First-principles data

r²SCAN gives Fe3In3Sn4 in Im-3m a shear modulus of 34 GPa and an elastic modulus of 87 GPa.